| formula | system | functional | remark | energy relative to AbC AccA stacking [meV per unit cell] | interlayer spacing between the facing atomic planes [Å] | electrostatic potential step (vacuum above minus below) [mV] |
|---|---|---|---|---|---|---|
| bilayer of GaSe-type GaInS2 (S-In-Ga-S from the bottom) on ZrS2 with its upper layer shifted 5/6 of the cell's long diagonal from AbC CbbC stacking | bottom-up site labels, anion sites upper case, layers lattice-matched by strain, AbC AccA located at 1/3 | r²SCAN+rVV10 | not checked against measurements | 46.37 | 3.392 | 467.6 |
| bilayer of GaSe-type Ga2SSe (Se-Ga-Ga-S from the bottom) on SnS2 midway between AbC AccA and AbC BaaB stacking | atomic planes listed from the bottom, A/B/C for anions, layers strained to share one in-plane unit cell | r²SCAN+rVV10 | not checked against measurements | 16.92 | 3.319 | -180.1 |